First-principles data

| formula | space group | theory | θD from elastic constants [K] | experiment |
|---|---|---|---|---|
| V3IrRh2 | No. 12 | PBEsol | 447.7 | - |
| Mg2Pd2Al | Immm | HSE06 | 301.9 | - |
| VCuAl2 | No. 123 | PBEsol | 577.6 | - |
| K2SnMg2Te4 | No. 12 | PBEsol | 168.8 | - |
| TaRu2 | No. 65 | HSE12 | 379.9 | - |
| TiCr5 | No. 12 | PBEsol | 528.3 | - |
| Mg2BeZnS4 | No. 160 | PBEsol | 373.1 | - |
| CsKC8N6 | No. 8 | PBEsol | 175.3 | - |
| MgCd2Ge3As6 | No. 5 | PET-OMat-S (machine-learned potential) | 234.2 | - |
| Ti2NbCuAl4 | No. 47 | PBEsol | 537.2 | - |
| ScPtP | No. 187 | PBEsol | 296.5 | - |
| Li3Lu2ScS6 | No. 162 | PBEsol | 344.9 | - |
| hafnium(III) nitride | No. 194 | PBEsol | 520.5 | HfN (NaCl type, Fm-3m): Debye temperature 291 K (298 K, diffraction, X-ray Debye-Waller factors) |
| TiAuAl | Immm | MACE-MPA-0 (machine-learned potential) | 298.9 | - |
| YLuV2O8 | No. 82 | HSE06 | 493.5 | - |
| La7GaO12 | P1 | PBEsol | 329.5 | - |
| MgYScHfO6 | R3 | SevenNet-0 (machine-learned potential) | 481.5 | - |
| Ga2Al2As3Sb | No. 35 | GFN1-xTB (tight binding) | 261.7 | - |
| InAuNiSn | No. 156 | PBEsol | 230.2 | - |
| YSbV2O8 | P2 | PBEsol | 298.0 | - |
| Sc4PAsSb2 | No. 10 | HSE06 | 373.7 | - |
| Rb4ZnP2 | R-3m | PBEsol | 159.0 | - |
| ScInAl2O6 | P-3m1 | PBEsol | 676.8 | - |
| KLuO2 | No. 194 | HSE06 | 383.9 | - |